amorphous indium-gallium oxide (2:1 In:Ga), O atom (bonded to 1 In and 2 Ga at 1.89 to 2.12 Å), defect-free, quenched sample 3; r2SCAN meta-GGA (remark: such values missed their lab check; a learned potential made the glass); oxygen-17 quadrupolar coupling C_Q: 5.41 MHz; quadrupolar asymmetry parameter η_Q: 0.34
α-quartz silica, S_O–As_Si complex, charge 0, spin 1/2, about C1 symmetry, nucleus: As with 3 O at 1.75 to 1.79 Å and 1 S at 2.34 Å, part of the defect, 2.34 Å from the atom with the most spin; r2SCAN on HSE06 geometries (remark: the isotropic part lacks core polarization; in a test radical the isotropic part was over 25% off the all-electron value); ⁷⁵As isotropic hfcc: 3314 MHz; ⁷⁵As anisotropic HFCC (A∥ − A_iso)/2: 62.6 MHz
N(CH3)3 adsorbed on Al/Ru-terminated RuAl(110); rev-vdW-DF2; ZPE change on adsorption: 0.07 eV; net charge of the adsorbed species by Bader analysis: 0.04 e; ΔΦ_ads at an area of 1.01 nm² per adsorbate: -0.97 eV; maximum harmonic vibrational wavenumber of the adsorbate: 3029 cm⁻¹
4H-silicon carbide in P6_3mc, Cl_C–C_Si complex, on the hexagonal site of C and the quasi-cubic site of Si, net spin 0 μB at charge +3 and 1 μB at charge +2, in a metastable form at charge +2; r2SCAN meta-GGA (remark: such values missed their lab check); ΔE_rel at q = +3, initial geometry q = +2: 0.37 eV; Huang–Rhys factor in charge state +3, starting from the geometry of charge state +2: 4.6; energy of the effective phonon mode at charge +3, 1D configuration coordinate for the +3/+2 transition: 74 meV; ΔE_rel at q = +2, initial geometry q = +3: 0.34 eV; Huang–Rhys factor in charge state +2, starting from the geometry of charge state +3: 4.4; energy of the effective phonon mode at charge +2, 1D configuration coordinate for the +3/+2 transition: 70 meV
silicon-I, Cl_i–C_Si complex, net spin 1 μB at charge 0 and 0 μB at charge -1, in a metastable form at charge 0; r2SCAN meta-GGA (remark: it has rearranged away from the named sites; from an extrapolated curve; such barriers missed their lab check, and real ones can be far lower); classical barrier for hole capture at charge state -1 (configuration-coordinate diagram): 1.10 eV
the gas-phase reaction Cr(CO)5(NH3) → Cr(CO)5 + NH3; ωB97M-V//PBE0-D3(BJ) (remark: this method missed its lab check); reaction free energy at 500 K and 1 bar: 42 kJ/mol; reaction free energy at 700 K and 1 bar: 13 kJ/mol
amorphous Co50Mo50 (a-Co50Mo50), melt-quenched, begun with parallel moments, atoms at rest, two spin channels in parallel; PBEsol + Kubo-Greenwood (remark: this method missed its lab check on glasses; spin mixing could raise it; a learned potential made the glass); electrical resistivity in the T → 0 limit: 108 μΩ cm
Ru-doped Σ9 (114)[1-10] symmetric tilt grain boundary in fcc Rh, substituting for Rh, 0.82 solute atoms per nm²; LAK + Landauer transport (remark: the same calculation in r2SCAN missed its lab check on pure metals' clean boundaries; may not be converged); excess specific resistance relative to the clean boundary: 0.008 fΩ m²; AR: 0.407 fΩ m²; 1 − T̄ (T̄ = mean electron transmission probability): 49.3 %; G/A (Landauer): 1.211 ×10¹⁵ S/m²